First-principles data

crystal; system; functional; remark; result
reaction AlCpCl2* → AlCl2* + (Cp)* on Al/Sc-terminated Al3Sc(111); -; harmonic transition-state theory on optB88-vdW//rev-vdW-DF2; "the same calculation in rev-vdW-DF2 missed its lab check on barriers; the surface itself rearranges; no saddle, as the path falls straight to the products"; "log10 of the forward rate constant in s⁻¹ at 200 °C 11.0; log10 of the forward rate constant in s⁻¹ at 300 °C 11.2; log10 of the forward rate constant in s⁻¹ at 400 °C 11.3; log10 of the site-normalized backward rate constant in s⁻¹ at unit coverages, 300 °C 6.1; log10 γ at 300 °C, γ = reaction probability per gas-surface collision 0.0"
CHC* dissociation to C2* + H* on CO/Ru(0001) with 7.9 CO species/nm²; supercell area of 1.02 nm²; harmonic transition-state theory on RPBE//rev-vdW-DF2; -; "log10 of the forward rate constant in s⁻¹ at 200 °C -3.3; log10 of the forward rate constant in s⁻¹ at 300 °C -0.4; log10 of the forward rate constant in s⁻¹ at 400 °C 1.7; log10 of the site-normalized backward rate constant in s⁻¹ at unit coverages, 300 °C 5.8"
CH(a) → C(a) + H(a) step on a CoSi2(111) slab with Si termination; -; harmonic transition-state theory on optB88-vdW//rev-vdW-DF2; "the same calculation in rev-vdW-DF2 missed its lab check on barriers; the surface itself rearranges"; "log10 of the forward rate constant in s⁻¹ at 200 °C 1.2; log10 of the forward rate constant in s⁻¹ at 300 °C 3.3; log10 of the forward rate constant in s⁻¹ at 400 °C 4.9; log10 of the site-normalized backward rate constant in s⁻¹ at unit coverages, 300 °C 7.3"
the reaction Ta(CH3O)2(NH)* → Ta(CH3O)2N* + H* on N-terminated ε-TaN(10-11); -; harmonic transition-state theory on RPBE//rev-vdW-DF2; -; "log10 of the forward rate constant in s⁻¹ at 200 °C 3.5; log10 of the forward rate constant in s⁻¹ at 300 °C 5.1; log10 of the forward rate constant in s⁻¹ at 400 °C 6.3; log10 of the site-normalized backward rate constant in s⁻¹ at unit coverages, 300 °C -1.1"
surface reaction MoF(ads) + H(ads) → Mo(ads) + HF(ads) on Mo(111); -; harmonic transition-state theory on rev-vdW-DF2; "this method missed its lab check on barriers; the saddle is only one stage's, and another may be higher; DFT didn't follow the whole path"; "log10 k_fwd (s⁻¹ per site, unit coverages) at 200 °C -8.2; log10 k_fwd (s⁻¹ per site, unit coverages) at 300 °C -4.4; log10 k_fwd (s⁻¹ per site, unit coverages) at 400 °C -1.7; log10 of the site-normalized backward rate constant in s⁻¹ at unit coverages, 300 °C 11.1"
the reaction IrO(CH2CHCHCH2)* → IrO* + CH2CHCHCH2* on Ir(111); -; harmonic transition-state theory on optB88-vdW//rev-vdW-DF2; the same calculation in rev-vdW-DF2 missed its lab check on barriers; "log10 of the forward rate constant in s⁻¹ at 200 °C 7.1; log10 of the forward rate constant in s⁻¹ at 300 °C 8.1; log10 of the forward rate constant in s⁻¹ at 400 °C 8.8; log10 of the site-normalized backward rate constant in s⁻¹ at unit coverages, 300 °C 3.2"
surface reaction CH3C(CH2)N* + O* ⟶ CH3C(CH)N* + OH* on the W(110) slab; -; harmonic transition-state theory on RPBE//rev-vdW-DF2; -; "log10 k_fwd (s⁻¹ per site, unit coverages) at 200 °C 0.0; log10 k_fwd (s⁻¹ per site, unit coverages) at 300 °C 2.3; log10 k_fwd (s⁻¹ per site, unit coverages) at 400 °C 3.9; log10 of the site-normalized backward rate constant in s⁻¹ at unit coverages, 300 °C 8.6"
CH2CH* → CH2C* + H* on the Mo/Si-terminated (110) surface of tetragonal MoSi2; -; harmonic transition-state theory on r2SCAN+rVV10//rev-vdW-DF2; the same calculation in rev-vdW-DF2 missed its lab check on barriers; "log10 of the forward rate constant in s⁻¹ at 200 °C 9.2; log10 of the forward rate constant in s⁻¹ at 300 °C 9.9; log10 of the forward rate constant in s⁻¹ at 400 °C 10.4; log10 of the site-normalized backward rate constant in s⁻¹ at unit coverages, 300 °C 5.5"
reaction Cu(Me-amd)* → Cu* + Me-amd* on Cu(111); Me-amd: N,N'-dimethylacetamidinate; harmonic transition-state theory on optB88-vdW//rev-vdW-DF2; "the same calculation in rev-vdW-DF2 missed its lab check on barriers; the saddle has no imaginary mode on a rigid slab"; "log10 of the forward rate constant in s⁻¹ at 200 °C 11.4; log10 of the forward rate constant in s⁻¹ at 300 °C 11.6; log10 of the forward rate constant in s⁻¹ at 400 °C 11.8; log10 of the site-normalized backward rate constant in s⁻¹ at unit coverages, 300 °C 11.4; log10 γ at 300 °C, γ = reaction probability per gas-surface collision 0.0"
the reaction SiHN(CH3)2* → N(CH3)2* + SiH* on Si/Ti-terminated C54-TiSi2(131) (axes a < b < c); -; harmonic transition-state theory on rev-vdW-DF2; this method missed its lab check on barriers; "log10 of the forward rate constant in s⁻¹ at 200 °C 10.6; log10 of the forward rate constant in s⁻¹ at 300 °C 11.1; log10 of the forward rate constant in s⁻¹ at 400 °C 11.5; log10 of the site-normalized backward rate constant in s⁻¹ at unit coverages, 300 °C 10.0"
migration of CH3C(O)CHC(CH2)O from adsorbed Co(CH3C(O)CHC(CH2)O)(acac) onto the Co/Si-terminated CoSi(100) surface to leave adsorbed Co(acac); acac: acetylacetonate; harmonic transition-state theory on rev-vdW-DF2; "this method missed its lab check on barriers; DFT didn't follow the whole path"; "log10 of the forward rate constant in s⁻¹ at 200 °C 3.7; log10 of the forward rate constant in s⁻¹ at 300 °C 5.5; log10 of the forward rate constant in s⁻¹ at 400 °C 6.7; log10 of the site-normalized backward rate constant in s⁻¹ at unit coverages, 300 °C -2.1"
the reaction AlH(CH3)2Cl* → Al(CH3)2Cl* + H* on Al-terminated Al3Ta(110); -; harmonic transition-state theory on r2SCAN+rVV10//rev-vdW-DF2; the same calculation in rev-vdW-DF2 missed its lab check on barriers; "log10 of the forward rate constant in s⁻¹ at 200 °C 5.1; log10 of the forward rate constant in s⁻¹ at 300 °C 6.3; log10 of the forward rate constant in s⁻¹ at 400 °C 7.1; log10 of the site-normalized backward rate constant in s⁻¹ at unit coverages, 300 °C 6.3"
splitting of chemisorbed SiBr2Cl into adsorbed SiBr2 and a chlorine adatom on Si-terminated Mo5Si3(110); -; harmonic transition-state theory on rev-vdW-DF2; "this method missed its lab check on barriers; further bonds break past the saddle"; "log10 of the forward rate constant in s⁻¹ at 200 °C 10.6; log10 of the forward rate constant in s⁻¹ at 300 °C 10.9; log10 of the forward rate constant in s⁻¹ at 400 °C 11.2; log10 of the site-normalized backward rate constant in s⁻¹ at unit coverages, 300 °C 3.2"
H loss from cyclo[CCH(O)CH2CH2CCHCH2CH2]* to the surface, giving cyclo[CCH(O)CH2CH2CCHCH2CH]* + H*, on Rh(211); -; harmonic transition-state theory on r2SCAN+rVV10//rev-vdW-DF2; "the same calculation in rev-vdW-DF2 missed its lab check on barriers; the slab's lower magnetic state isn't used"; "log10 of the forward rate constant in s⁻¹ at 200 °C 11.6; log10 of the forward rate constant in s⁻¹ at 300 °C 11.9; log10 of the forward rate constant in s⁻¹ at 400 °C 12.1; log10 of the site-normalized backward rate constant in s⁻¹ at unit coverages, 300 °C 5.7"
step in which adsorbed NH3 and adsorbed Cl react to give adsorbed NH2 and adsorbed HCl on Al/Co-terminated CoAl(110); -; harmonic transition-state theory on RPBE//rev-vdW-DF2; -; "log10 k_fwd (s⁻¹ per site, unit coverages) at 200 °C -4.9; log10 k_fwd (s⁻¹ per site, unit coverages) at 300 °C -1.9; log10 k_fwd (s⁻¹ per site, unit coverages) at 400 °C 0.3; log10 of the site-normalized backward rate constant in s⁻¹ at unit coverages, 300 °C 8.4"
the reaction cyclo[C(CHCH3)CHCHCHCH]* → cyclo[C(CHCH2)CHCHCHCH]* + H* on Ni(111); -; harmonic transition-state theory on r2SCAN+rVV10//rev-vdW-DF2; the same calculation in rev-vdW-DF2 missed its lab check on barriers; "log10 of the forward rate constant in s⁻¹ at 200 °C 9.6; log10 of the forward rate constant in s⁻¹ at 300 °C 10.1; log10 of the forward rate constant in s⁻¹ at 400 °C 10.6; log10 of the site-normalized backward rate constant in s⁻¹ at unit coverages, 300 °C 5.9; log10 γ at 300 °C, γ = reaction probability per gas-surface collision 0.0"
elementary step NH3* + F* → NH2* + HF* on β-Mo2N(001) with mixed Mo/N termination; -; harmonic transition-state theory on RPBE//rev-vdW-DF2; "the program warned about an electronic state; a lower minimum lies just before the saddle"; "log10 k_fwd (s⁻¹ per site, unit coverages) at 200 °C -2.2; log10 k_fwd (s⁻¹ per site, unit coverages) at 300 °C 0.3; log10 k_fwd (s⁻¹ per site, unit coverages) at 400 °C 2.1"
the reaction TaI5* + SiCl3* → TaI4* + SiCl3I* on Si-terminated TaSi2(10-12); -; harmonic transition-state theory on rev-vdW-DF2; "this method missed its lab check on barriers; the barrier may be far too high, as the path may not begin at the reactant's lowest pose; only an estimate, as no saddle converged; further bonds break past the saddle"; "log10 k_fwd (s⁻¹ per site, unit coverages) at 200 °C 3.3; log10 k_fwd (s⁻¹ per site, unit coverages) at 300 °C 4.9; log10 k_fwd (s⁻¹ per site, unit coverages) at 400 °C 6.0; log10 of the site-normalized backward rate constant in s⁻¹ at unit coverages, 300 °C 5.8"
reaction BN(C(CH3)(NCH(CH3)2))(CH(CH3)2)* → iPr-amd* + B* on Co(0001); iPr-amd: N,N'-diisopropylacetamidinate; harmonic transition-state theory on RPBE//rev-vdW-DF2; -; "log10 of the forward rate constant in s⁻¹ at 200 °C -10.7; log10 of the forward rate constant in s⁻¹ at 300 °C -6.6; log10 of the forward rate constant in s⁻¹ at 400 °C -3.7; log10 of the site-normalized backward rate constant in s⁻¹ at unit coverages, 300 °C 8.6"
H2* + Br* → HBr* + H* on an Al-terminated Al3Ti(110) slab; -; harmonic transition-state theory on RPBE//rev-vdW-DF2; DFT didn't follow the whole path; "log10 k_fwd (s⁻¹ per site, unit coverages) at 200 °C -5.0; log10 k_fwd (s⁻¹ per site, unit coverages) at 300 °C -2.4; log10 k_fwd (s⁻¹ per site, unit coverages) at 400 °C -0.7; log10 of the site-normalized backward rate constant in s⁻¹ at unit coverages, 300 °C 10.9"
the reaction CH3* → CH2* + H* on Al/Rh-terminated RhAl(110); -; harmonic transition-state theory on r2SCAN+rVV10//rev-vdW-DF2; the same calculation in rev-vdW-DF2 missed its lab check on barriers; "log10 of the forward rate constant in s⁻¹ at 200 °C 6.5; log10 of the forward rate constant in s⁻¹ at 300 °C 7.6; log10 of the forward rate constant in s⁻¹ at 400 °C 8.4; log10 of the site-normalized backward rate constant in s⁻¹ at unit coverages, 300 °C 9.4"
splitting of chemisorbed MoBr2 into adsorbed MoBr and a bromine adatom on Si-terminated Mo3Si(110); -; harmonic transition-state theory on r2SCAN+rVV10//rev-vdW-DF2; the same calculation in rev-vdW-DF2 missed its lab check on barriers; "log10 of the forward rate constant in s⁻¹ at 200 °C 8.0; log10 of the forward rate constant in s⁻¹ at 300 °C 8.9; log10 of the forward rate constant in s⁻¹ at 400 °C 9.5; log10 of the site-normalized backward rate constant in s⁻¹ at unit coverages, 300 °C 11.2"
splitting of Ru(CO)2* into Ru(CO)* and CO* on the RuAl(100) surface with aluminum as the outermost layer; -; harmonic transition-state theory on rev-vdW-DF2; this method missed its lab check on barriers; "log10 of the forward rate constant in s⁻¹ at 200 °C -8.7; log10 of the forward rate constant in s⁻¹ at 300 °C -5.1; log10 of the forward rate constant in s⁻¹ at 400 °C -2.5; log10 of the site-normalized backward rate constant in s⁻¹ at unit coverages, 300 °C 6.9"
bond-breaking step that turns adsorbed N(CH3)2 into adsorbed CH3NCH2 plus hydrogen adatom on Al/Ir-terminated IrAl(110); -; harmonic transition-state theory on optB88-vdW//rev-vdW-DF2; the same calculation in rev-vdW-DF2 missed its lab check on barriers; "log10 of the forward rate constant in s⁻¹ at 200 °C 8.5; log10 of the forward rate constant in s⁻¹ at 300 °C 9.2; log10 of the forward rate constant in s⁻¹ at 400 °C 9.8; log10 of the site-normalized backward rate constant in s⁻¹ at unit coverages, 300 °C 4.1"